Simulation summary

AlN(101̄0) with adsorbed NH₂ (one per top Al) and H (one per top N), reaction N-AlMe2* + H → N-AlMe* + CH4 (ligand's removal by a hydrogen atom; following N-H* + AlMe3 → N-AlMe2* + CH4; the grafted Al is bonded to one N and one NH2 of the surface), A = 0.93 nm² per surface cell by r2SCAN+rVV10 (remark: not checked against measurements) → adsorption energy before reaction (negative if bound) -0.28 eV, reaction energy (from the separated reactants to the separated products) -1.27 eV, reaction energy (from the separated reactants to the adsorbed products, before desorption) -1.43 eV, desorption energy of the gaseous product 0.17 eV
amorphous In-Ga mixed oxide with a molar In-to-Ga ratio of 1:5, O atom (bonded to 1 In and 2 Ga; 3.09 Å from the defect) at an O vacancy holding one H (charge +1; as H on metal; the missing O was bonded to 3 Ga; nearest metals Ga at 2.0 Å, Ga at 2.2 Å, Ga at 2.7 Å, Ga at 3.0 Å and Ga at 3.3 Å) by HSE06 on r2SCAN geometries (remark: such values missed their lab check; a learned potential made the glass; includes a lasting rearrangement of the glass) → quadrupole coupling C_Q of ¹⁷O 4.02 MHz
amorphous In-Ga oxide (In:Ga = 1:1), Ga atom (bonded to 4 O at 1.84 to 1.85 Å), defect-free, quenched sample 3 by HSE06 on r2SCAN geometries (remark: such values missed their lab check; a learned potential made the glass) → quadrupole coupling C_Q of ⁷¹Ga -12.7 MHz
low-density a-InGaZnO₄ model with ρ = 5.53 g·cm⁻³, Zn atom (neighbours O at 1.84, 1.93 and 1.95 Å; nearest metal In at 3.05 Å; 2.24 Å from the defect) at an O vacancy (charge +2; the missing O was bonded to 2 In, 1 Ga and 1 Zn; nearest metals Zn at 2.2 Å, In at 2.5 Å, In at 2.6 Å, Ga at 3.0 Å and Ga at 3.3 Å) by HSE06 ΔSCF on r2SCAN geometries (remark: not checked against measurements; a learned potential made the glass; includes a lasting rearrangement of the glass; without the cell's charged background, about 0.2 eV higher per unit of positive charge) → core-level Zn 2p binding-energy shift (relative to its element's mean in the defect-free film) 1.06 eV
the reaction cyclo[C(C(C)(CH))CCC(CH3)(O)CHCH]* + O* → cyclo[C(C(C)2)CCC(CH3)(O)CHCH]* + OH* on Ru(10-11) by rev-vdW-DF2 → C-H distance in the transition state (breaking bond) 1.52 Å, H-O distance in the transition state (forming bond) 1.19 Å, magnitude of the transition state's imaginary frequency (rigid slab) 1522 cm-1, net Bader charge on the adsorbate in the transition state -2.69 e, zero-point correction to the forward barrier -0.15 eV
cyclo[C(CH2CH3)(SiCl3)CHCHCHCH] adsorbed on Ni/Si-terminated NiSi(111) by r2SCAN+rVV10//rev-vdW-DF2 (remark: the same calculation in rev-vdW-DF2 missed its lab check) → adsorption energy (negative if bound) -2.09 eV, formation energy (against CH4(g), SiH4(g), HCl(g) and H2(g)) 3.38 eV
gas-phase reaction Al(N(CH3)2)2(EtCp) → Al(cyclo[C(CH2CH2)CHCHCHCH])(N(CH3)2) + HN(CH3)2 by PBE0-D3(BJ) (remark: not checked against measurements) → reaction enthalpy at 298 K 135.5 kJ/mol, reaction entropy at 298 K and 1 bar 165 J/(mol K)
amorphous Si3N4 with 4.3 NH2 and 4.3 NH per nm², reaction [C3H4F3S]* + MoO2Cl2 → Cl* + [C3H4F3S]MoO2Cl at a full inhibitor layer of CF3C2H4SH (bound by CF3C2H4SH + NH2* → C3H4SF3* + NH3; 3.4 per nm²), less one molecule per cell,, 1.16 nm² cell by HSE06-D3(BJ)//r2SCAN+rVV10 (remark: not checked against measurements; a higher saddle may lie on the way; a lower path may exist; an unconfirmed saddle; its edge-sharing tetrahedra may be unusually reactive; one patch of a glass that a learned potential made; the reference layer relaxed to a lower form; the slab has a lower form) → transition-state energy (relative to the separated reactants) 0.53 eV, activation barrier (from the adsorbed state) 1.44 eV
[BF₃(OH)]⁻ in aqueous solution, singlet tetrahedral complex by ωB97M-V/SMD//B3LYP-D4 with no outer waters → HOMO energy -10.933 eV, LUMO energy (may be a diffuse state) 0.802 eV, continuum solvation energy -262.1 kJ/mol, dipole moment (about the center of mass) 2.17 D
bulk ScF3 (Pm-3m), etch reaction ScF3(s) + 3 HCl(g) → ScCl3(g) + 3 HF(g) by r2SCAN+rVV10 → overall reaction energy per atom removed 4.16 eV
elementary step CHCHCCHCHO* + * → CHCHCCHCO* + H* on Cu(111) by RPBE//rev-vdW-DF2 → activation barrier from the adsorbed reactant 0.81 eV
reaction TiCpN* → TiN* + (Cp)* on N/Ti-terminated TiN(100) by rev-vdW-DF2 (remark: this method puts whole depositions too far uphill) → reaction energy (each species adsorbed separately) 1.47 eV
the gas-phase reaction PH2(NHMe) → PH2 + NHMe by CCSD(T)//PBE0-D3(BJ) (remark: not checked against measurements) → bond dissociation enthalpy at 298 K 297.7 kJ/mol
a-In–Ga–Zn–O with cation ratio In:Ga:Zn = 1:1:2, 9 O atoms (those within 4 Å of the defect) at interstitial H (charge -1; as H on metal; nearest metals Zn at 1.7 Å, In at 2.0 Å, Zn at 2.5 Å, Ga at 3.1 Å and Zn at 3.1 Å) by r2SCAN (remark: not checked against measurements; a learned potential made the glass; usually not the lowest form at this charge; without the cell's charged background, about 0.2 eV higher per unit of positive charge) → mean initial-state O 1s binding-energy shift (relative to the same atoms without the defect) -0.17 eV
coincidence interface of B20 CoSi(001) with two sheets of graphene, 4:15 surface unit cell match, twist angle 15°, graphene strain 0.8% and -3% by RPBE+D4 (remark: the same calculation in r2SCAN missed its lab check; an idealized interface; the interface was relaxed in a higher electronic state; its electronic or magnetic state is unsure) → work of adhesion 0.57 J/m²
m-HfO₂(1̄11), clean surface, etch step CHF3(g) → CF2 (near the surface, with no covalent bond to it) + F (on 1 Hf) + H (on 1 O) (CHF3 breaking its C-F bond), surface area of 1.31 nm² per cell by RPBE//r2SCAN+rVV10 (remark: not checked against measurements; a lower path may exist) → activation barrier (from the adsorbed state) 0.92 eV, transition-state energy (relative to the separated reactants) 1.04 eV, reverse barrier 0.20 eV, overall barrier (largest rise from any state to a later one) 1.04 eV
non-crystalline Al₂O₃ with 7.2 surface OH groups per square nanometer, reaction TiCl4 → TiCl3* + Cl*, surface cell area 1.11 nm², p = 10 Pa by transition-state theory on r2SCAN+rVV10 (remark: this method missed its lab check on sticking probabilities; an unconfirmed saddle; one patch of a glass that a learned potential made; other bonds change too; the saddle may be that of another motion; the slab has a lower form; with estimated vibrations) → log10 of the prefactor of the reaction from the adsorbed state in s⁻¹ (250 °C) 12.1, log10 of the rate constant of the reaction from the adsorbed state in s⁻¹ (250 °C) 8.6
polar orthorhombic (Pca21) HfO2 with Ba on 3.12% of the cation sites and compensating vacancies on 1.56% of the O sites, clamped to the polar phase's (111) plane at -2% biaxial strain, in its own lowest orientation, one quasi-random Hf31BaO63 cell by r2SCAN+rVV10 (remark: not checked against measurements) → shortest edge of the pseudocubic cell 4.982 Å, middle edge of the pseudocubic cell 5.031 Å, longest edge of the pseudocubic cell 5.207 Å
HfZrO₄ (Pc), interstitial H atom complexed with an O interstitial, polar orthorhombic phase, Hf and Zr in alternate (001) planes, charge 0, spin 1/2, about C1 symmetry, nucleus: H with 1 O at 0.99 Å and 1 Zr at 2.27 Å, part of the defect, 3.2 Å from the atom with the most spin by HSE06 (remark: this charge is never the stable one) → isotropic ¹H hyperfine coupling a 3.62 MHz, axial ¹H hyperfine coupling b (A∥ = a + 2b) 2.25 MHz, net spin on the atom (in its Voronoi cell) 0.002 electrons, net s spin on the atom (in its PAW sphere) 0.001 electrons
CoSi₂ (Fm3̄m), 0.2 at.% Si-rich by r2SCAN + transition-state theory with r2SCAN vibrations (remark: this method missed its lab check on diffusion in compounds; a lower path may exist) → Arrhenius activation energy at 300 °C of the net-transport (not tracer) diffusivity of Co 2.76 eV, activation volume of the net-transport (not tracer) diffusivity of Co 0.53 atomic volumes
bixbyite In₂O₃, Mg substitutional on In, In position of site symmetry C2, defect charge -1, defect density 1E20/cm³, electron-phonon scattering not included by PBEsol (partly with r2SCAN force constants) + T-matrix and Boltzmann transport (remark: the same calculation in r2SCAN missed its lab check on dopants that give free carriers; the defect's scattering is probably a little low) → lattice thermal conductivity at 200 K 20.3 W/(m K), lattice thermal conductivity at 400 K 8.87 W/(m K), lattice thermal conductivity at 600 K 5.93 W/(m K)
rebonded SB steps on clean Si(001)-(2×1), reaction SiHCl(g) → SiHCl* (addition to dangling bonds; the Si atom bridges the two sites) at two neighbouring rebonded atoms at a step's foot (bare Si and bare Si), A = 4.73 nm² per surface cell by r2SCAN+rVV10 (remark: a structure isn't fully relaxed; the steps were kept buckled, though a level form with spins is lower in some methods) → length of the new Si-Si bond in the product (shorter of two) 2.41 Å, length of the new Si-Si bond in the product (longer of two) 2.42 Å
gas-phase dissociative electron attachment e⁻ + VO(OMe) → V(OMe) + O⁻ by CCSD(T)//ωB97X-D3(BJ) (remark: not checked against measurements; some of this molecule's thresholds have a large triples correction) → thermochemical threshold energy at 0 K 5.33 eV
RhCl(PF₃)₂ + SiH₄ → Rh(SiH₃)(PF₃)₂ + HCl (silylation, gas phase) by PBE0-D3(BJ)//ωB97X-D3(BJ) (remark: not checked against measurements; the saddle lies below the separated products) → activation enthalpy at 298 K (from separated reactants, singlet path) -6.5 kJ/mol
gaseous Mo(NtBu)2(NMe2)2⁺, doublet, cation of: bis(tert-butylimido)bis(dimethylamido)molybdenum by ωB97X-D3(BJ) → shortest Mo-N distance (center to ligand) 1.717 Å, longest Mo-N distance (center to ligand) 2.099 Å, smallest N-Mo-N angle 103 degrees, largest N-Mo-N angle 114 degrees
gaseous SnF3I, name: trifluoroiodotin by ωB97M-V//ωB97X-D3(BJ) (remark: not checked against measurements) → vertical ionization energy 11.07 eV, adiabatic ionization energy 10.58 eV, adiabatic electron affinity 2.67 eV
bcc W(110)/hcp Ti(0001) (7 ML)/bcc W(110) junction, stacking listed from the bottom, 15:14:15 coincidence supercell, up to 1.3% strain, close-packed rows aligned by LAK + Landauer transport (remark: the same calculation in r2SCAN missed its lab check on sharp joins of pure metals; an idealized interface) → specific resistance 5.50 fΩ m², mean electron reflection probability 79.6 %, Landauer conductance per area 0.1447 ×10¹⁵ S/m²
MeOH adsorbed on a free sheet of graphene, non-dissociative adsorption, θ = 0.77 nm⁻² by RPBE-D3//r2SCAN+rVV10 → adsorption energy (negative if bound) -0.23 eV
a free-standing (-111) film of 2 cation layers cut from monoclinic (P21/c) ZrO2, in-plane lattice relaxed, with areas as cut, bare by r2SCAN+rVV10 (remark: not checked against measurements) → mean cation Bader charge in cation layer 1 (counted from the surface, mean of both faces) 2.64 e
amorphous In-Ga oxide (In:Ga = 1:2), O atom (bonded to 3 Ga; 3.92 Å from the defect) at interstitial H (charge +1; as a hydroxyl; nearest metals Ga at 2.4 Å, Ga at 2.5 Å, In at 2.6 Å, In at 2.9 Å and In at 3.1 Å) by r2SCAN (remark: not checked against measurements; a learned potential made the glass; without the cell's charged background, about 0.2 eV higher per unit of positive charge; with the core hole its sign may differ) → initial-state O 1s binding-energy shift (relative to its element's mean in the defect-free film) 0.03 eV, initial-state O 1s binding-energy shift (relative to the same atom without the defect) 0.08 eV
α-quartz SiO2 (P3221), vacancy of O next to a vacancy of Si, net spin 0 μB at charge 0 and 1 μB at charge -1, in a metastable form at charge -1 by r2SCAN (remark: a lower electronic state was found; one vibration describes it poorly; such values missed their lab check) → Huang Rhys factor (charge 0, from the geometry of charge -1) 62, effective phonon energy (charge 0, along the 0/-1 configuration coordinate) 34 meV, Huang Rhys factor (charge -1, from the geometry of charge 0) 260, effective phonon energy (charge -1, along the 0/-1 configuration coordinate) 15 meV
SiC (F4̄3m), N_Si at the (111) extrinsic stacking fault, charge state +1 by HSE06 on r2SCAN geometries (remark: not checked against measurements) → segregation energy (on the site nearest the fault plane, negative if bound, from the side of the polar fault on which the guest's energy is lower) 0.142 eV, segregation energy (on the lowest site near the fault, negative if bound, from the side of the polar fault on which the guest's energy is lower) -0.006 eV